[rev-vdW-DF2] substitutional Ga at a top-layer Si site of Co/Si-terminated CoSi2(110) (remark: this method missed its lab check on pure metals): energy change on replacing one silicon atom with gallium drawn from gaseous GaH3 less 3/2 H2, the removed atom going to solid silicon = -1.41 eV, impurity segregation energy, E(this site) − E(same site type 3.8 Å deep) = -0.52 eV
[rev-vdW-DF2] Nb(110) with one top-layer Nb atom replaced by Sc (remark: this method missed its lab check on pure metals): substitutional energy of Sc at the Nb site (μ_Sc and μ_Nb from the pure solids) = -0.35 eV, impurity segregation energy, E(this site) − E(same site type 4.6 Å deep) = -0.95 eV
[r2SCAN+rVV10 on rescaled rev-vdW-DF2 geometries] Pd in place of one Ru atom in the top plane of the stepped Ru(10-15) surface (remark: the same calculation in rev-vdW-DF2 missed its lab check on pure metals): substitutional energy of Pd at the Ru site (μ_Pd and μ_Ru from the pure solids) = -0.61 eV, impurity segregation energy, E(this site) − E(same site type 3.9 Å deep) = -1.13 eV
[PBEsol on r2SCAN geometries] amorphous W64B20N16 with one W atom replaced by Ga, mean over sites (remark: not checked against measurements; a learned potential made the glass): substitutional energy with respect to bulk gallium and bulk tungsten = 0.86 eV
[RPBE on r2SCAN geometries] amorphous W36Si14N50 with one W atom replaced by Hf, mean over sites (remark: not checked against measurements; a learned potential made the glass): substitutional energy with respect to bulk hafnium and bulk tungsten = -2.07 eV
[rev-vdW-DF2] substitutional Ir at the Al site 2.2 Å below the Al/Rh-terminated RhAl(110) surface (remark: this method missed its lab check on pure metals): substitutional energy of Ir at the Al site (μ_Ir and μ_Al from the pure solids) = 3.45 eV, impurity segregation energy, E(this site) − E(same site type 4.3 Å deep) = -0.21 eV
[r2SCAN+rVV10 on rescaled rev-vdW-DF2 geometries] Pd in place of one Si atom 4.4 Å below the Si-terminated tetragonal WSi2(112) surface (remark: the same calculation in rev-vdW-DF2 missed its lab check on pure metals): substitutional energy of Pd at the Si site (μ_Pd and μ_Si from the pure solids) = 2.20 eV
[rev-vdW-DF2] platinum replacing one tantalum atom 3.3 Å below the nitrogen-terminated (10-11) face of ε-phase TaN (remark: this method missed its lab check on pure metals): substitutional energy of Pt at the Ta site (μ_Pt and μ_Ta from the pure solids) = 3.89 eV
[RPBE on rescaled rev-vdW-DF2 geometries] Al/Co-terminated CoAl(110) with one Co atom 4.1 Å below the surface replaced by Sc (remark: the same calculation in rev-vdW-DF2 missed its lab check on pure metals): Sc-on-Co substitutional formation energy E_form with chemical potentials from the elemental solids (Co ferromagnetic) = 2.06 eV
[RPBE on rescaled rev-vdW-DF2 geometries] Co/Si-terminated CoSi(100) with one Si atom 0.6 Å below the surface replaced by Zr (remark: the same calculation in rev-vdW-DF2 missed its lab check on pure metals; the clean slab may be magnetic): substitutional energy of Zr at the Si site (μ_Zr and μ_Si from the pure solids) = 0.34 eV
[r2SCAN+rVV10 on rescaled rev-vdW-DF2 geometries] Si/Ti-terminated Ti5Si3(0001) with one Ti atom 0.2 Å below the surface replaced by In (remark: the same calculation in rev-vdW-DF2 missed its lab check on pure metals; the slab may have a lower magnetic state): energy change on replacing one titanium atom with indium drawn from gaseous InH3 less 3/2 H2, the removed atom going to solid titanium = -1.83 eV, impurity segregation energy, E(this site) − E(same site type 5.1 Å deep) = -1.68 eV
[rev-vdW-DF2] Ni/Si-terminated NiSi(010) with one Si atom 3.3 Å below the surface replaced by Ga, axes b < a < c (remark: this method missed its lab check on pure metals): energy change on replacing one silicon atom with gallium drawn from gaseous GaH3 less 3/2 H2, the removed atom going to solid silicon = -1.24 eV, impurity segregation energy, E(this site) − E(same site type 5.0 Å deep) = -0.04 eV
[BEEF-vdW on rescaled rev-vdW-DF2 geometries] Ta substituting for one N atom 2.1 Å below the (100) surface of TiN, Ta relaxes off the site (remark: the same calculation in rev-vdW-DF2 missed its lab check on pure metals; metastable, as a structure with a displaced host atom lies over 1 eV lower): E_sub(Ta_N), references solid Ta and gaseous NH3 − 3/2 H2 = 11.36 eV, impurity segregation energy, E(this site) − E(same site type 4.3 Å deep) = 0.38 eV
[r2SCAN+rVV10 on rescaled rev-vdW-DF2 geometries] single Pd-for-Si substitution 4.6 Å deep in the Si/Ti-terminated C54-TiSi2(131) slab, axes a < b < c (remark: the same calculation in rev-vdW-DF2 missed its lab check on pure metals): substitutional energy of Pd at the Si site (μ_Pd and μ_Si from the pure solids) = 1.26 eV
[rev-vdW-DF2] single Nb dopant replacing a host atom 3.7 Å under the Rh(100) surface (remark: this method missed its lab check on pure metals): substitutional energy of Nb at the Rh site (μ_Nb and μ_Rh from the pure solids) = -1.66 eV
[r²SCAN] amorphous Ta40W35Si25 with one W atom replaced by Hf, mean over sites (remark: not checked against measurements; a learned potential made the glass; only 2 sites gave a value): substitutional energy with respect to bulk hafnium and bulk tungsten = -0.21 eV
[r²SCAN] substitutional vanadium on an niobium site in a-NbN, mean over sites (remark: not checked against measurements; a learned potential made the glass): substitutional energy with respect to bulk vanadium and bulk niobium = 0.21 eV
[PBEsol on r2SCAN geometries] Be on Zr's site in amorphous ZrB2, mean over sites (remark: not checked against measurements; a learned potential made the glass): substitutional energy with respect to bulk beryllium and bulk zirconium = 2.77 eV
[r²SCAN] amorphous Ta40W35Si25 with one W atom replaced by Ta, mean over sites (remark: not checked against measurements; a learned potential made the glass; only 2 sites gave a value): substitutional energy with respect to bulk tantalum and bulk tungsten = -0.32 eV
[PBEsol on r2SCAN geometries] amorphous Ru70Ta30 with one Ru atom replaced by Sb, mean over sites (remark: not checked against measurements; a learned potential made the glass): substitutional energy with respect to bulk antimony and bulk ruthenium = 0.44 eV
[rev-vdW-DF2] Si-terminated ZrSi2(021) with one Zr atom 4.3 Å below the surface replaced by Mg, axes c < a < b (remark: this method missed its lab check on pure metals): substitutional energy of Mg at the Zr site (μ_Mg and μ_Zr from the pure solids) = 3.14 eV, impurity segregation energy, E(this site) − E(same site type 4.6 Å deep) = 0.11 eV
[r²SCAN] amorphous Ni50Ta50 with one Ni atom replaced by Ge, mean over sites (remark: not checked against measurements; a learned potential made the glass; only 2 sites gave a value): substitutional energy with respect to bulk germanium and bulk nickel = -0.14 eV
[rev-vdW-DF2] Nb in place of one Ti atom 4.5 Å below the Ti(0001) surface (remark: this method missed its lab check on pure metals; magnetic, but relaxed without spin): substitutional energy of Nb at the Ti site (μ_Nb and μ_Ti from the pure solids) = 0.33 eV
[RPBE on rescaled rev-vdW-DF2 geometries] single Mn dopant replacing a host atom 2.5 Å under the Mo(111) surface (remark: the same calculation in rev-vdW-DF2 missed its lab check on pure metals; its moment differs between functionals, so its structure may too): E_sub (vs. free Mn atom and solid Mo) = -2.80 eV, impurity segregation energy, E(this site) − E(same site type 5.2 Å deep) = -0.15 eV